With TASK on r2SCAN+rVV10 geometries, we obtain for the short-circuited W(110)/Pca2_1-Hf0.5Zr0.5O2(001)/W(110) heterostructure (8 cation planes thick, ordered alloy, bcc W strained to fit the film, abrupt single-domain model, polarization counted from cubic fluorite, with 1/2 O added and 1/2 H added for each outermost cation at its top interface, polarized away from the top interface) (remark: not checked against measurements) a shift of the top interface's electron barrier from the stoichiometric interface's of 0.09 eV. Calculations on the short-circuited Ru(0001)/Pca2_1-Hf0.5Zr0.5O2(111)/Ru(0001) heterostructure (6 cation planes thick, ordered alloy, hcp Ru strained to fit the film, abrupt single-domain model, polarization counted from cubic fluorite, with Y in place of all the outermost cations and 1/2 O removed for each outermost cation at its top interface, polarized away from the top interface) with r2SCAN+rVV10 (remark: not checked against measurements) yield a shift of the top interface's electron barrier from the stoichiometric interface's of 0.72 eV. With r2SCAN+rVV10, we obtain for a shorted capacitor of tetragonal (P4mm) PbTiO3 (001) between SrO-ended SrRuO3(001) electrodes (17 cation planes thick, ending in TiO2, cubic perovskite SrRuO3 strained to fit the film, abrupt single-domain model, with Al in place of all the outermost cations at its top interface, polarized toward the top interface) (remark: not checked against measurements; carriers spilled into the film in r2SCAN+rVV10, so barriers and fields reflect a pinned band edge, not the interface; sensitive to spin in the reference capacitor; carriers spilled into the film in r2SCAN+rVV10, so barriers and fields reflect a pinned band edge, not the interface in the reference capacitor) a shift of the top interface's electron barrier from the stoichiometric interface's of 1.12 eV. Calculations on the short-circuited Mo(110)/Pca2_1-Hf0.5Zr0.5O2(001)/Mo(110) heterostructure (8 cation planes thick, ordered alloy, bcc Mo strained to fit the film, abrupt single-domain model, polarization counted from cubic fluorite, with 1/2 O removed for each outermost cation at its top interface, polarized toward the top interface) with LDA on r2SCAN+rVV10 geometries (remark: not checked against measurements) yield a shift of the top interface's electron barrier from the stoichiometric interface's of -0.37 eV. With PBEsol on r2SCAN+rVV10 geometries, we obtain for a tetragonal P4mm PbTiO3(001) ferroelectric capacitor with Pt(001) electrodes under short-circuit boundary conditions (17 cation planes thick, ending in PbO, fcc Pt strained to fit the film, abrupt single-domain model, with Sr in place of all the outermost cations at its top interface, polarized toward the top interface) (remark: not checked against measurements; carriers spilled into the film in r2SCAN+rVV10, so barriers and fields reflect a pinned band edge, not the interface) a shift of the top interface's electron barrier from the stoichiometric interface's of -1.02 eV. With PBEsol on r2SCAN+rVV10 geometries, we obtain for a short-circuited TiN(111)/Hf0.5Zr0.5O2(001)/TiN(111) capacitor with a polar Pca2_1 film and Ti-terminated electrodes (8 cation planes thick, ordered alloy, rock-salt TiN strained to fit the film, abrupt single-domain model, polarization counted from cubic fluorite, with 1 O removed for each outermost cation at its top interface, polarized toward the top interface) (remark: not checked against measurements; a band edge is near the Fermi level in r2SCAN+rVV10, so carriers may spill into the film; the reference film became distorted at an interface) a shift of the top interface's electron barrier from the stoichiometric interface's of -0.25 eV. Calculations on a shorted capacitor of tetragonal (P4mm) BaTiO3 (001) between RuO2-ended SrRuO3(001) electrodes (17 cation planes thick, ending in BaO, cubic perovskite SrRuO3 strained to fit the film, abrupt single-domain model, with Ca in place of all the outermost cations at its top interface, polarized toward the top interface) with r2SCAN+rVV10 (remark: not checked against measurements; sensitive to spin; sensitive to spin in the reference capacitor) yield a shift of the top interface's electron barrier from the stoichiometric interface's of 0.04 eV.